We ran HSE06+SOC on p-type carriers in LiGa(NH2)4 (P21) and found that its thermopower at 900 K for a doping level of 1e+18 cm⁻³ is 759 uV/K, its thermopower at 900 K for a doping level of 1e+19 cm⁻³ is 560 uV/K, its thermopower at 900 K for a doping level of 1e+20 cm⁻³ is 363 uV/K and its thermopower at 900 K for a doping level of 1e+21 cm⁻³ is 170 uV/K.

When Sr4Bi2O (P21/m) is calculated with HSE06+SOC, the intrinsic thermopower at 300 K is -143 uV/K, the intrinsic thermopower at 600 K is -111 uV/K and the intrinsic thermopower at 900 K is -99 uV/K.